{"formula": "monoclinic Cr2Mn3O8", "sg": "C2/m, No. 12", "xc": "r2SCAN", "largest local moment [μB]": 3.62, "μ_0M_s [T]": 0.04, "Fermi-level spin polarization magnitude [%]": 24, "energy of the lowest non-ferromagnetic order relative to the ferromagnetic state [meV per magnetic atom]": -36}
{"formula": "rhombohedral Fe4MnSi2Ti", "sg": "R-3m, No. 166", "xc": "PBE", "largest local moment [μB]": 2.51, "μ_0M_s [T]": 0.39, "Fermi-level spin polarization magnitude [%]": 100, "energy of the lowest non-ferromagnetic order relative to the ferromagnetic state [meV per magnetic atom]": 2}
{"formula": "yavapaiite (FeKO8S2)", "xc": "r2SCAN+U", "largest local moment [μB]": 4.04, "μ_0M_s [T]": 0.00, "energy of the lowest non-ferromagnetic order relative to the ferromagnetic state [meV per magnetic atom]": -10}
{"formula": "orthorhombic BaF4V", "sg": "Cmc2_1, No. 36", "xc": "r2SCAN+U", "largest local moment [μB]": 2.24, "μ_0M_s [T]": 0.00, "energy of the lowest non-ferromagnetic order relative to the ferromagnetic state [meV per magnetic atom]": -8}
{"formula": "cubic Be2Fe3IrV2", "sg": "Pn-3m, No. 224", "xc": "r2SCAN", "largest local moment [μB]": 0.59, "μ_0M_s [T]": 0.12, "Fermi-level spin polarization magnitude [%]": 87}
{"formula": "Ba2MnBi2", "sg": "Ibam", "xc": "r2SCAN+rVV10", "largest local moment [μB]": 4.28, "μ_0M_s [T]": 0.00, "energy of the lowest non-ferromagnetic order relative to the ferromagnetic state [meV per magnetic atom]": -107}
{"formula": "Ni(NH3)2I2", "sg": "Imm2", "xc": "HSE06+D3", "largest local moment [μB]": 1.57, "μ_0M_s [T]": 0.00, "energy of the lowest non-ferromagnetic order relative to the ferromagnetic state [meV per magnetic atom]": -71}
{"formula": "tetragonal N2V", "sg": "I4/mcm, No. 140", "xc": "r2SCAN", "largest local moment [μB]": 0.52, "μ_0M_s [T]": 0.00, "Fermi-level spin polarization magnitude [%]": 0.0, "energy of the lowest non-ferromagnetic order relative to the ferromagnetic state [meV per magnetic atom]": -29}
{"formula": "CoO2", "sg": "Cmcm", "xc": "r2SCAN+U", "largest local moment [μB]": 2.76, "μ_0M_s [T]": 0.00}
{"formula": "orthorhombic KNiO2", "sg": "Cmcm, No. 63", "xc": "r2SCAN", "remark": "the magnetic order is undecided", "largest local moment [μB]": 0.64, "μ_0M_s [T]": 0.17}
{"formula": "orthorhombic F6TiY", "sg": "Immm, No. 71", "xc": "r2SCAN+U", "largest local moment [μB]": 0.73, "μ_0M_s [T]": 0.08, "energy of the lowest non-ferromagnetic order relative to the ferromagnetic state [meV per magnetic atom]": 0.0}
{"formula": "tetragonal Fe3Ga2Ge3", "sg": "P-4n2, No. 118", "xc": "r2SCAN", "largest local moment [μB]": 1.94, "μ_0M_s [T]": 0.00}